First-principles data

[r2SCAN+rVV10] PdPtTe3 (R-3m): spectral width of the hyperbolic regime = 0.00 eV, mean imaginary part of the interband dielectric function from 800 to 2500 nm = 53
[DFT (r2SCAN)] Ti3Cu2Ga4 (C2/m): dNN(Cu–Ga) = 2.36 angstrom, dNN(Ti–Ga) = 2.75 angstrom, dNN(Ti–Cu) = 2.77 angstrom
[DFT (r2SCAN)] NiPt3B2 (C2/m): imaginary dielectric function ε2 (interband only) at 0.5 eV = 54, imaginary dielectric function ε2 (interband only) at 0.75 eV = 26, imaginary dielectric function ε2 (interband only) at 1 eV = 23, imaginary dielectric function ε2 (interband only) at 1.25 eV = 24, imaginary dielectric function ε2 (interband only) at 1.5 eV = 23, imaginary dielectric function ε2 (interband only) at 2 eV = 16
[r2SCAN+rVV10] rhombohedral Cu₃TaTe₃S (R3m): hole effective mass in the ab plane = 0.36 m₀, hole effective mass along the c axis = 0.77 m₀
[DFT (r2SCAN)] Ta2O5 (Pmmn): incompressibility = 215 GPa
[r2SCAN+rVV10] rhombohedral CsK₂Pt₃P₂ (R3̄m): imaginary dielectric function ε2 (interband only) at 0.5 eV = 15, imaginary dielectric function ε2 (interband only) at 0.75 eV = 25, imaginary dielectric function ε2 (interband only) at 1 eV = 11, imaginary dielectric function ε2 (interband only) at 1.25 eV = 8.9, imaginary dielectric function ε2 (interband only) at 1.5 eV = 7.9, imaginary dielectric function ε2 (interband only) at 2 eV = 7.2
[hybrid DFT (HSE06)] rhombohedral SrFeTi(PO₄)₃ (R3c): largest sphere-integrated Fe moment magnitude = 4.08 Bohr magnetons
[DFT (r2SCAN)] rhombohedral Pd₂PtAu (R3m): DOS(EF) (with SOC) = 1.20 per eV per atom
[DFT (r2SCAN)] YSc5Al3 (P63/mcm): total magnetic moment per atom = 0.23 μB per atom
[r2SCAN+rVV10] rhombohedral BaSrAuAl (R3m): bandgap calculated with spin–orbit coupling (SOC) = 0.00 eV
[DFT (r2SCAN)] monoclinic BaMg₃Ag₂ (C2/m): reflectance at 450 nm = 69 %, reflectance at 550 nm = 70 %, reflectance at 633 nm = 77 %, reflectance at 650 nm = 78 %
[DFT (r2SCAN)] rhombohedral Nb₃Ru₄Ge (R3̄m): n(Nb 4d) per atom summed over filled states = 4.0, centre of gravity of the occupied Nb 4d states with respect to the Fermi energy = -3.38 eV, n(Ru 4d) per atom summed over filled states = 7.3, centre of gravity of the occupied Ru 4d states with respect to the Fermi energy = -3.33 eV, n(Ge 4s) per atom summed over filled states = 1.3, centre of gravity of the occupied Ge 4s states with respect to the Fermi energy = -10.24 eV